Simulation summary

When a ScAlGe(010) slab (#63) (4.9 Å slab) is calculated with PBEsol, the near-Fermi-level density of states (DOS, window half-width ≈ 0.2 eV) is 0.359 states/eV per atom.